DFT results

Nb₂Mo (space group Cmcm) by MACE-MPA-0 (machine-learned potential) -> formation energy per atom -0.1 eV per atom
BaCd₂F₆ (space group Immm) by PET-MAD-S 1.6 (machine-learned potential) -> formation energy per atom -3.0 eV per atom
BaLa₂TiO₆ (space group C2/m) by vdW-DF2 (remark: doubtful: it includes the strain energy of another functional's geometry) -> formation energy per atom -3.5 eV per atom
ZrSn3S4Se4 (space group P3m1) by r2SCAN (remark: doubtful: it includes the strain energy of another functional's geometry) -> formation energy per atom -0.7 eV per atom
ThCdNAs (space group R3̄m) by LDA (remark: doubtful: it includes the strain energy of another functional's geometry) -> formation energy per atom -1.2 eV per atom
Sr₂AlO₃H (space group I4mm) by r2SCAN+D3(BJ) (remark: doubtful: it includes the strain energy of another functional's geometry) -> formation energy per atom -2.7 eV per atom
BaMg₄O₅ (space group C2/m) by r2SCAN -> formation energy per atom -2.7 eV per atom
VIr3 (space group Pm-3m) by HSE06 (remark: doubtful: it includes the strain energy of another functional's geometry) -> formation energy per atom -0.6 eV per atom
HfZr₂PtS₈ (space group C2/m) by SevenNet-0 (machine-learned potential) -> formation energy per atom -1.1 eV per atom
Cd2Hg2ZnS5 (space group Cm) by vdW-DF2 -> formation energy per atom -0.5 eV per atom
Sn₄ZrS₉Te (space group P3m1) by rVV10 -> formation energy per atom -0.7 eV per atom
PbSn5Te6 (space group C2/m) by PET-MAD-S 1.6 (machine-learned potential) -> formation energy per atom -0.3 eV per atom
TiPtSi (space group F-43m) by HSE06 (remark: doubtful: it includes the strain energy of another functional's geometry) -> formation energy per atom -1.1 eV per atom
Be₂Zn₂STe₃ (space group P4̄m2) by PBEsol+D3 -> formation energy per atom -0.4 eV per atom
Cs₃Cu₃As₂ (space group R3̄m) by LDA -> formation energy per atom -0.3 eV per atom
WMoRu₅Ag (space group Amm2) by SevenNet-0 (machine-learned potential) -> formation energy per atom 0.1 eV per atom
LiC2N2Br (space group C2/m) by PET-MAD-S 1.6 (machine-learned potential) -> formation energy per atom 0.1 eV per atom
ZrPtSn (space group P6̄2m) by HSE06 -> formation energy per atom -1.0 eV per atom
RbO (space group Cmce) by r2SCAN+D3(BJ)-ATM -> formation energy per atom -1.2 eV per atom [measured: Rb2O2 (Immm): formation enthalpy = -472 kJ/mol (298 K)]
ZrSn₂S₃Se₃ (space group P3m1) by rMS-RPBEl (remark: doubtful: it includes the strain energy of another functional's geometry) -> formation energy per atom -0.7 eV per atom
Mn5Co (space group P-62m) by OFR2 -> formation energy per atom 0.0 eV per atom
InGa3AlAs5 (space group R3m) by rev-vdW-DF2 (remark: doubtful: it includes the strain energy of another functional's geometry) -> formation energy per atom -0.3 eV per atom
Ti₃NbGa₂N₂ (space group P3m1) by r2SCAN -> formation energy per atom -1.2 eV per atom
SrHfNiAs₂ (space group I4̄m2) by r2SCAN -> formation energy per atom -1.0 eV per atom
MnPdO₄ (space group P1̄) by r2SCAN (remark: doubtful: it includes the strain energy of another functional's geometry) -> formation energy per atom -1.2 eV per atom
TiNb₃ (space group Immm) by HSE06 -> formation energy per atom 0.0 eV per atom
SnBi₄S₇ (space group P3̄m1) by vdW-DF2 -> formation energy per atom -0.5 eV per atom
Ti₂AgCu (space group P4mm) by rVV10 (remark: doubtful: it includes the strain energy of another functional's geometry) -> formation energy per atom -0.1 eV per atom
V₅Mo₃ (space group Cmmm) by HSE06 -> formation energy per atom -0.1 eV per atom
Mg3BN3 (space group P4/mmm), started as P4/mmm by RPA@r2SCAN -> formation energy per atom -1.0 eV per atom
Ti2W2Co2CuPt (space group Fmmm) by r2SCAN+rVV10 -> formation energy per atom -0.1 eV per atom
CaZnGa₂Si (space group Imm2) by PET-OMat-S (machine-learned potential) -> formation energy per atom -0.3 eV per atom